DFT results

Q: What does r2SCAN+rVV10 give for the reaction As-Se + HCl → As-Cl + H-Se of one molecule with one As-Se bond in amorphous As2Se3 (at one 2.42 Å bond picked for a low transition state, with the attacked As bonded to 3 Se, and the leaving Se to 2 As at an angle of 105° to the bond, with the molecule beside it, before it reacts) (remark: a learned potential made the glass)?
A: The q_Bader(attacked As) is 0.57 e, the partial charge (Bader) on the leaving Se is -0.31 e, the AIM charge on the chlorine atom from the reactant molecule is -0.44 e and the QTAIM charge of the transferred H atom is 0.33 e.